Computed values

DFT-PBEsol predicts that monoclinic Ag$_{5}$F$_{3}$Br$_{2}$ (100) (C2/m, #12) (15.4 Å thick) has a γ$_{surf}$ of 0.35 J/m².
MACE-MPA-0 (machine-learned potential) gives the (11-20) surface of SrCoNi2 (R-3m) (4.0 Å film) a γ$_{surf}$ of 1.24 J/m².
r²SCAN+SOC predicts that monoclinic Ca$_{5}$Pt$_{2}$ (001) (C2/c, #15) (3.7 Å thick) (remark: doubtful: it includes the strain energy of another functional's geometry) has a γ$_{surf}$ of 0.72 J/m².
DFT-PBEsol gives triclinic CuPbAsO$_{4}$ (010) (P$\bar{1}$, #2) (11.4 Å thick) a γ$_{surf}$ of 0.27 J/m².
DFT-PBEsol gives trigonal La$_{3}$Sb$_{2}$S (10$\bar{1}$0) (P$\bar{3}$m1, #164) (11.5 Å thick) a γ$_{surf}$ of 1.34 J/m².
DFT-PBEsol predicts that tetragonal CaMgZn$_{2}$Al (100) (I$\bar{4}$m2, #119) (10.5 Å thick) has a γ$_{surf}$ of 1.01 J/m².
DFT-r2SCAN gives the (100) surface of Sc4IrBi2 intermetallic (I4/mcm, no. 140) (11.0 Å film) a γ$_{surf}$ of 1.14 J/m².
DFT-PBEsol predicts that the (10-10) surface of CdGa2HfO6 (P-3m1) (11.9 Å film) has a γ$_{surf}$ of 0.42 J/m².
DFT-PBEsol predicts that cotunnite PbCl$_{2}$ (001) (Pnma, #62) (5.0 Å thick) has a γ$_{surf}$ of 0.25 J/m².
MACE-MPA-0 (machine-learned potential) gives hexagonal CrRh$_{2}$ (10$\bar{1}$0) (P$\bar{6}$2m, #189) (6.1 Å thick) a γ$_{surf}$ of 2.04 J/m².
DFT-PBEsol gives cubic Ta$_{4}$SiSe$_{8}$ (001) (F$\bar{4}$3m, #216) (10.3 Å thick) a γ$_{surf}$ of 0.40 J/m².
DFT-r2SCAN predicts that the (100) surface of Cd5Se2Te3 (Imm2) (6.7 Å film) has a γ$_{surf}$ of 0.32 J/m².
DFT-PBEsol gives trigonal RbCdIrCl$_{6}$ (11$\bar{2}$0) (P312, #149) (9.8 Å thick) a γ$_{surf}$ of 0.38 J/m².
PET-OMat-S (machine-learned potential) gives tetragonal Ta$_{3}$Mo$_{3}$C$_{4}$ (110) (P4mm, #99) (6.6 Å thick) a γ$_{surf}$ of 1.56 J/m².
r²SCAN+D3(BJ)-ATM+SOC predicts that the (10-10) surface of TaMo5 (P-3m1) (15.5 Å film) (remark: doubtful: it includes the strain energy of another functional's geometry) has a γ$_{surf}$ of 3.52 J/m².
r²SCAN+D3(BJ) gives tetragonal Ca$_{5}$PdAg$_{4}$ (101) (P4/mmm, #123) (3.5 Å thick) (remark: doubtful: it includes the strain energy of another functional's geometry) a γ$_{surf}$ of 0.98 J/m².
DFT (LDA) gives tetragonal Pt$_{5}$Pd (110) (P4/mmm, #123) (5.9 Å thick) (remark: doubtful: it includes the strain energy of another functional's geometry) a γ$_{surf}$ of 2.60 J/m².
DFT-r2SCAN predicts that orthorhombic NiCuAl (001) (Cmcm, #63) (9.5 Å thick) has a γ$_{surf}$ of 2.05 J/m².
r²SCAN+D3(BJ) gives cubic LaAuSn (110) (F$\bar{4}$3m, #216) (7.3 Å thick) a γ$_{surf}$ of 1.28 J/m².
MS-B86bl predicts that orthorhombic LaYNi$_{2}$Ge$_{4}$ (110) (Amm2, #38) (7.4 Å thick) (remark: doubtful: it includes the strain energy of another functional's geometry) has a γ$_{surf}$ of 1.25 J/m².
DFT-PBEsol gives orthorhombic UAs$_{2}$ (010) (Pnma, #62) (7.6 Å thick) a γ$_{surf}$ of 1.28 J/m².
DFT-HSE06 gives tetragonal Sc$_{4}$CNO$_{2}$ (100) (I4/mmm, #139) (11.2 Å thick) (remark: doubtful: it includes the strain energy of another functional's geometry) a γ$_{surf}$ of 1.13 J/m².
PET-OMat-S (machine-learned potential) predicts that the (100) surface of HfFeGe (I4/mmm) (7.5 Å film) has a γ$_{surf}$ of 1.93 J/m².
DFT-r2SCAN gives tetragonal Al$_{8}$Si (101) (I4/mmm, #139) (14.4 Å thick) a γ$_{surf}$ of 1.09 J/m².